Computed values

With LAK on r2SCAN geometries, we obtain for an In atom (bonded to 4 O; 3.67 Å from the defect) at an O vacancy (charge 0; the missing O was bonded to 3 In and 1 Ga; nearest metals In at 1.7 Å, In at 2.0 Å, Ga at 2.4 Å, In at 2.7 Å and In at 3.6 Å) in indium gallium oxide (amorphous, 3 In per 1 Ga) (remark: such values missed their lab check, which had only other elements; a learned potential made the glass) a ¹¹⁵In quadrupolar coupling constant C_Q of 197 MHz.

With r2SCAN on HSE06 geometries, we obtain for a Re dopant on a Si site (Re_Si) in 4H-SiC in No. 186 (4H polytype, charge +1, spin 1, on the quasi-cubic site of Si, about C3v symmetry, nucleus: Re with 4 C at 1.97 to 1.99 Å, part of the defect and with the most spin) an atomic spin population (Voronoi partitioning) of 1.371 electrons.

With rev-vdW-DF2//r2SCAN+rVV10, we obtain for the reaction Ni* + 2 HCl(g) + 2 PMe3(g) → Ni vacancy holding 2 H + NiCl2(PMe3)2(g) at a top Ni atom (originally bonded to 5 O) on clean NiO(100) surface (surface area of 1.38 nm² per cell) (remark: not checked against measurements; another spin state is close in energy) an overall ΔE per removed atom of -3.29 eV.

Calculations on an N atom (bonded to 2 C and Si; one of 3 alike) of intact adsorbed SiH(NMe2)3 on bare Co(0001) surface (areal coverage of 1.19 per square nanometer) with r2SCAN ΔSCF on r2SCAN+rVV10 geometries (remark: not checked against measurements; at best metastable, as a reacted form is lower) yield an initial-state part of the N 1s shift (relative to N bonded to 2 C and Si in gaseous SiH(NMe2)3, after adding the adsorbate-free surface's work function) of 1.86 eV.

With HSE06 + a hydrogenic model with r2SCAN's band mass, we obtain for a Bi dopant on a Ba site (Bi_Ba) in tetragonal perovskite BaTiO3 (remark: the perfect host is probably unstable at 0 K; spin-orbit coupling matters here, and is left out; the host's gap is unsure) a donor level (+1/0) above Ev of 3.35 eV and a donor level (+1/0) below Ec of 0.00 eV.

Calculations on the O atom (of those within 4 Å) whose 1s level changes most at an O vacancy (charge 0) in amorphous phase of In-Ga-Zn-O with 2:1:2 cation stoichiometry with LAK with a full core hole on r2SCAN geometries (remark: such values missed their lab check; a learned potential made the glass; some sites may ionize in a larger cell; some sites include a lasting rearrangement of the glass) yield an O K-edge NEXAFS centroid position (528 to 548 eV, broadened by 1 eV, energy axis calibrated on the experimental ZnO peak, mean of the 5 absorbing sites with a first coordination shell of 2 In, 1 Ga and 1 Zn) of 538.31 eV, a center of gravity of the O K-edge absorption between 528 and 548 eV, averaged over the 3 sites with 1 In and 2 Ga nearest neighbors (1 eV broadening, calibrated against the experimental ZnO peak) of 538.72 eV, an O K-edge onset shift relative to the same atom without the defect, averaged over 27 sites of -0.26 eV and an O K-edge XANES onset shift vs. the same atom without the defect (min of 27 sites) of -1.32 eV.

With DD-r2SCAN, we obtain for a defect pair of an interstitial F atom and a Fe dopant on a Ga site (F_i–Fe_Ga) in wurtzite GaN in No. 186 (net magnetization 3 μB (q = +1), 4 μB (q = 0), metastable geometry for q = 0) (remark: the same atoms are lower as another defect; may be a broken-symmetry spin state; the pair isn't bound at some charges; from an extrapolated curve; such barriers missed their lab check, and real ones can be far lower) a height of the crossing point above the initial-state minimum in the configuration coordinate diagram, electron capture at q = +1 of 1.87 eV, a Marcus activation energy for electron capture by the defect in charge state +1 of 2.31 eV, a classical thermal barrier for hole capture from the 1D configuration-coordinate model, starting charge state 0 of 0.02 eV and a ΔEb for h⁺ capture (Marcus), initial charge state 0 of 0.02 eV.

Calculations on a C atom (bonded to O and 3 C; one of 4 alike) of intact adsorbed Hf(OtBu)4 on bare Cu(111) (coverage 0.67 per nm²) with r2SCAN ΔSCF on r2SCAN+rVV10 geometries (remark: its lab check passed, but had no case like this; a charge-transfer final state, so the main line may lie higher) yield a C 1s binding energy (referenced to the Fermi level, calibrated to one measured line) of 286.71 eV.

With r2SCAN+rVV10, we obtain for an F atom (bonded to C; one of 3 alike) of intact adsorbed CF3 on Ru(0001) with 1 ML of H in fcc sites (areal coverage of 0.99 per square nanometer) (remark: at best metastable, as a reacted form is lower) a F-C bond distance of 1.35 angstrom and a height above the topmost non-hydrogen atom of the adsorbate-free surface of 3.0 angstrom.

Calculations on an O atom (bonded to 1 In and 2 Ga at 1.84 to 2.08 Å) in amorphous phase of In-Ga-Zn-O with 2:3:1 cation stoichiometry (pristine, quenched model 7) with HSE06 on r2SCAN geometries (remark: such values missed their lab check; a learned potential made the glass) yield a NQCC C_Q for ¹⁷O of 5.44 MHz.

Calculations on Si–N bond cleavage in Si(CH3)(NH2)2-NHSiH3 (a cluster model of SiCN) by H2F3⁻ in aqueous solution (3 additional explicit H₂O, etchant at 1 mol L⁻¹, associative reaction path) with B3LYP-D4/C-PCM (remark: this method missed its lab check; probably overstates the barrier, as another protonated group would leave first; ωB97M-V's Si-N barriers are far below those from measured etch rates) yield an increase in Gibbs energy at 25 °C across the pair of points setting the barrier in ωB97M-V of 45.5 kJ mol⁻¹.

With ωB97M-V/SMD//B3LYP-D4 with no outer waters, we obtain for the aqueous conversion of [Ni(C6H18N4)(H2O)2]²⁺ (octahedral, triplet, ligand bound by 4 amine N) to [Ni(C6H18N4)]²⁺ (square planar, singlet, ligand bound by 4 amine N) (balanced by liquid water; ligand, in any protonation state: triethylenetetramine) (remark: not checked against measurements) a standard free energy change ΔG° at 25 °C of 29.9 kJ mol⁻¹.

Calculations on an isolated Ni adatom at a close-packed step edge of Ag(100) with r2SCAN+rVV10 (remark: this method missed its lab check on barriers; the adatom is metastable, as it's lower once it enters or rearranges the surface; functionals disagree on its spin) yield an energy barrier for adatom hops across the upper terrace of 0.695 eV, a migration barrier along the step bottom, by hopping of 0.454 eV, an activation energy for hopping down over the step edge, starting at the upper edge of 0.880 eV, an additional step-edge barrier for hopping down, taken as descent saddle energy minus terrace saddle energy of 0.232 eV, a push-out barrier for step descent, from the upper edge of 0.318 eV and an EES (exchange), descent saddle relative to terrace saddle of -0.329 eV.

Calculations on the elementary step Al(CH3)2Cl* → Al(CH3)2* + Cl* on CoAl(110) (Al/Co termination, PF3 precoverage 3.3 nm⁻²) (in-plane cell area 0.91 nm²) with rev-vdW-DF2 (remark: this method missed its lab check on clean surfaces' barriers; an adsorbate has partly split; the saddle is mainly another motion than the bond's breaking) yield an activation energy from the adsorbed reactant of 0.13 eV.

With r2SCAN, we obtain for an O atom (bonded to 2 In and 1 Ga; 3.58 Å from the defect) at an O vacancy (charge +2; the missing O was bonded to 2 In and 1 Ga; nearest metals Ga at 2.0 Å, In at 2.3 Å, In at 2.6 Å, Ga at 2.9 Å and Ga at 3.7 Å) in indium gallium oxide (amorphous, 2 In per 1 Ga) (remark: not checked against measurements; a learned potential made the glass; without the cell's charged background, about 0.2 eV higher per unit of positive charge; with the core hole its sign may differ) a ΔEB(O 1s, initial state) with respect to the pristine-film O average of 0.13 eV and an O 1s binding energy shift in the initial-state approximation, relative to the same atom without the defect of 0.11 eV.

With r2SCAN with half a core hole, we obtain for an O atom (neighbours Zn at 1.92 Å (which has 4 O), In at 2.07 Å (4 O), In at 2.12 Å (4 O); 1.87 Å from the defect) at an O vacancy (charge +2; the missing O was bonded to 1 In, 1 Ga and 1 Zn; nearest metals Zn at 1.8 Å, In at 2.3 Å, Ga at 2.5 Å, Ga at 3.5 Å and In at 4.0 Å) in low-density a-InGaZnO4 (ρ = 5.24 g/cm³) (1 eV line broadening, absolute energy scale set by the measured peak of ZnO) (remark: such values missed their lab check; a learned potential made the glass; includes a lasting rearrangement of the glass) an E_onset (O K-edge, σ = 0.25 Mb) of 531.48 eV, a spectral centroid Ec of the oxygen K-edge absorption in the range 528 to 548 eV of 538.40 eV, an O K-edge NEXAFS peak position (1st of 2) of 534.2 eV and a hν at the 2nd of 2 O K-edge absorption maxima of 545.7 eV.